DFT results

| Compound | Symmetry | Functional | Result |
|---|---|---|---|
| BiKCsO₃ | C2/c, monoclinic | r2SCAN meta-GGA | Cs-site V_zz 9.92 ×10²¹ V/m²; η_Q(Cs) 0.16; Cs NQCC (absolute value) 0.822 MHz; Cs NQR frequency ν_NQR (highest line) 0.176 MHz; K-site V_zz 1.31 ×10²¹ V/m²; η_Q(K) 0.69 |
| Fe2Pd | Fd-3m | r2SCAN meta-GGA | Fe-site V_zz -8.75 ×10²¹ V/m²; η_Q(Fe) 0.00; Pd-site V_zz 0.00 ×10²¹ V/m² |
| Zn₂Rh₂Ge | P4/mbm, tetragonal | r2SCAN meta-GGA | Rh-site V_zz 5.26 ×10²¹ V/m²; η_Q(Rh) 0.44; Zn-site V_zz 4.60 ×10²¹ V/m²; η_Q(Zn) 0.96; Zn NQCC (absolute value) 13.6 MHz; Zn NQR frequency ν_NQR (highest line) 3.61 MHz |
| La3RhAg | Pnma | r2SCAN meta-GGA | Rh-site V_zz 18.9 ×10²¹ V/m²; η_Q(Rh) 0.11; Ag-site V_zz 5.14 ×10²¹ V/m²; η_Q(Ag) 0.76 |
| In₂Mn₂TlCl₇ | C2/m, monoclinic | r²SCAN+U+rVV10 | In-site V_zz 2.80 ×10²¹ V/m²; η_Q(In) 0.66; In NQCC (absolute value) 52.2 MHz; In NQR frequency ν_NQR (highest line) 8.40 MHz |
| Ir₂Rh₃Mg | C2/m, monoclinic | r2SCAN meta-GGA | Mg-site V_zz 1.15 ×10²¹ V/m²; η_Q(Mg) 0.34; Mg NQCC (absolute value) 5.52 MHz; Mg NQR frequency ν_NQR (highest line) 1.62 MHz |
| CeNa₂KI₆ | R3, rhombohedral | r²SCAN+U | K-site V_zz 0.33 ×10²¹ V/m²; η_Q(K) 0.00; K NQCC (absolute value) 0.480 MHz; K NQR frequency ν_NQR (highest line) 0.240 MHz |
| lanarkite (Pb₂O₅S) | - | r2SCAN meta-GGA | S-site V_zz 0.47 ×10²¹ V/m²; η_Q(S) 0.93; S NQCC (absolute value) 0.784 MHz; S NQR frequency ν_NQR (highest line) 0.444 MHz |